First-principles data

rhombohedral Mg$_{2}$GeSiO$_{6}$ (R3, rhombohedral), +3% [11$\bar{2}$0]/[0001] shear strain; rigid-ion Morse (force field); E(ε) − E(0) 1.746 meV per atom; shear stress component 1.951 GPa
monoclinic TiGeSiO$_{6}$ (P2, monoclinic), uniaxially strained by -3% along [010], zero transverse strain; rigid-ion Morse (force field); E(ε) − E(0) 7.164 meV per atom; σ (uniaxial, tension positive) -4.605 GPa
α-magnesium antimonide, -1% equibiaxial strain in (10$\bar{1}$0); GGA-PBEsol; E(ε) − E(0) 1.198 meV per atom; average in-plane stress (tensile positive) -0.754 GPa
SnGe3 (P3m1), +1.5% biaxial strain in the (11-20) plane, other dimensions held; GFN1-xTB (tight binding); E(ε) − E(0) 5.459 meV per atom; average in-plane stress (tensile positive) 2.148 GPa
AlPO4 (I-4), -1% biaxial strain in the (001) plane; PET-MAD-S 1.6 (machine-learned potential); E(ε) − E(0) 0.410 meV per atom; average in-plane stress (tensile positive) -0.388 GPa
WMoN2 (Pmm2), -0.75% uniaxial strain along [010]; SevenNet-l3i5 (machine-learned potential); E(ε) − E(0) 0.760 meV per atom; σ (uniaxial, tension positive) -3.135 GPa
Ti2NbCo2Al3 (Pmm2), -1.2% uniaxial strain along [100]; PET-OMat-S (machine-learned potential); E(ε) − E(0) 0.621 meV per atom; σ (uniaxial, tension positive) -1.125 GPa
SiGe2N4 (P21/m), +4.5% shear strain between [001] and [010]; PET-MAD-S 1.6 (machine-learned potential); E(ε) − E(0) 6.110 meV per atom; shear stress component 3.747 GPa
Ga2AlAs3 (P3m1), +3% biaxial strain in the (0001) plane, other dimensions held; r²SCAN+rVV10; E(ε) − E(0) 22.16 meV per atom; average in-plane stress (tensile positive) 4.963 GPa
monoclinic PtNi$_{3}$SiGe$_{3}$ (Pm, monoclinic), under biaxial strain of -3% in the (001) plane, other dimensions fixed; GGA-PBEsol (remark: doubtful); E(ε) − E(0) 34.11 meV per atom
cubic K2SnBr6 (Fm-3m), -0.8% biaxial strain in the (001) plane; SevenNet-0 (machine-learned potential); E(ε) − E(0) 0.178 meV per atom; average in-plane stress (tensile positive) -0.106 GPa
K2HgO2 (I4/mmm), -3% biaxial strain in the (110) plane, other dimensions held; CHGNet 0.3.0 (machine-learned potential); E(ε) − E(0) 11.09 meV per atom; average in-plane stress (tensile positive) -2.716 GPa